CrSnS2 in R-3m, spins parallel; optPBE-vdW; volume per atom: 21.6 Å³/atom